α-cristobalite SiO2(101) surface with 4.9 single silanols/nm², etch step (*O)3Si(SH) + HCl(g) → (*O)3SiCl + H2S(g) (HCl replacing SH), A_cell = 1.63 nm² by HSE06-D3(BJ)//r²SCAN+rVV10 with a ωB97M-V cluster correction (remark: not checked against measurements) -> pre-reaction adsorption energy (negative = favorable) -0.44 eV